Compound & Space group & System & Method & E_surf [J/m^2] \\
\hline
Zr3(AsO4)4(O2)2 & #2 & (1-11) facet, O termination above 2 O (out of 3 O), O (out of 3 O) and As & r²SCAN & 0.49 \\
lanthanum fluoride (LaF3) & #194 & (10-11) facet, F termination above 2 F & r²SCAN & 0.71 \\
MgV2O5 & #63 & (001) facet, O termination above V & r2SCAN+U & 1.13 \\
CoSc7Cl12 & #148 & (10-10) facet, Cl termination above Cl, half a layer of Sc2Cl2, ScCl, Cl, ScCl and CoSc & r²SCAN & 0.23 \\
AgZn2GaO4 & #121 & (001) facet, half a layer of Zn termination above 2 O & r²SCAN & 1.39 \\
Zn2InGa2 & #139 & (101) facet, half a layer of In termination above Ga & r²SCAN & 0.66 \\
Sc3RhGa3Ge2 & P-62m & (10-10) surface, ending in Sc over Ge & r²SCAN & 1.19 \\
Ni2FeO4 & Fd-3m & (111) surface, ending in half a plane of Ni over Fe & r²SCAN & 1.76 \\